Formula, Space group, Theory, Result
tetragonal NaBH4, "P42/nmc, no. 137", r2SCAN+rVV10, mean atomic volume 9 A^3/atom
rhombohedral Ba4Au3Sn20, "R3m, no. 160", r2SCAN, density 6.71 g/cm3; energy above the convex hull of competing phases 35 meV atom⁻¹; E_coh 3.45 eV/atom; Fermi-level density of states 0.32 per eV per atom